Computed values

Crystal  Symmetry  System  Theory  Density of states within about 0.4 eV of the Fermi energy [states/eV per atom]
Ba2PtCuZn6  R-3m  Cd substituting for Zn, 1 in 18  HISS  0.427